We ran r2SCAN+rVV10 on tetragonal FeF2 (001) on top of cubic Si (111) and found that its shortest distance across is 1.64 Å.
When Fd-3m LuRh2(110) on F-43m InAs(110) is calculated with r2SCAN+rVV10, the shortest distance across is 2.38 Å and the interface dipole is -0.238 eV.
When Fm-3m Pt(100) on Fm-3m KCl(100) is calculated with r2SCAN+rVV10, the shortest distance across is 2.49 Å and the interface dipole is 2.02 eV.
We ran r2SCAN+rVV10 on hexagonal TaSi2 (10-11) on top of orthorhombic Ca2Ge (001) and found that its shortest distance across is 2.40 Å and its interface dipole is 2.24 eV.
We ran r2SCAN+rVV10 on Pm-3m YB6(110) on Pnma GdAlO3(100) and found that its shortest distance across is 1.45 Å and its interface dipole is 1.83 eV.
We ran r2SCAN+rVV10 on rock-salt NdSb (100) on top of antiperovskite Sr3BiN (100) and found that its shortest distance across is 2.25 Å and its interface dipole is 1.97 eV.
When cubic LaSn3 (110) on top of rhombohedral BaTiO3 (11-20) is calculated with r2SCAN+rVV10, the shortest distance across is 2.32 Å and the interface dipole is -0.226 eV.
We ran r2SCAN+rVV10 on orthorhombic CuTe (001) on top of hexagonal ZnO (10-10) and found that its shortest distance across is 2.96 Å and its interface dipole is -0.694 eV.
When anti-ThCr2Si2-type La2BiO2 (101) on top of rhombohedral RbLaO2 (10-14) is calculated with r2SCAN+rVV10, the shortest distance across is 2.35 Å and the interface dipole is 1.87 eV.
When AlB2-type YbSi2 (11-20) on top of cubic SrF2 (111) is calculated with r2SCAN+rVV10, the shortest distance across is 2.23 Å and the interface dipole is 0.575 eV.
We ran r2SCAN+rVV10 on tetragonal Sn (100) on top of tetragonal Sr2TiO4 (001) and found that its shortest distance across is 2.21 Å and its interface dipole is 2.42 eV.
When fcc Al (111) on top of tetragonal Li2CN2 (101), coincidence cell 2 is calculated with r2SCAN+rVV10, the shortest distance across is 2.07 Å and the interface dipole is 1.86 eV.
When hexagonal V2AlC (0001) on top of CdSb-type ZnAs (100) is calculated with r2SCAN+rVV10, the shortest distance across is 2.44 Å and the interface dipole is 0.258 eV.
We ran r2SCAN+rVV10 on tetragonal Zr2Ni (101) on top of orthorhombic As2O5 (101) and found that its shortest distance across is 1.83 Å and its interface dipole is -2.04 eV.
When cubic SrTl (110) on top of tetragonal BaZrN2 (001) is calculated with r2SCAN+rVV10, the shortest distance across is 2.54 Å and the interface dipole is 1.89 eV.
When hexagonal Ti2AlC (0001) on top of monoclinic As2Te3 (100) is calculated with r2SCAN+rVV10, the shortest distance across is 2.52 Å and the interface dipole is 0.0411 eV.